Simulation summary

Calculations on AlCoGd3S7 (#173) with DFT-r2SCAN yield a mh (∥ ab) of 3.6 mₑ and an effective hole mass along the crystallographic c axis of 2.1 mₑ.

Calculations on Sn2Ti6Sb (#189) with DFT-r2SCAN yield an average volume of titanium atoms by Bader partitioning of 13.6 Å³, an average volume of tin atoms by Bader partitioning of 30.0 Å³ and an average volume of antimony atoms by Bader partitioning of 29.4 Å³.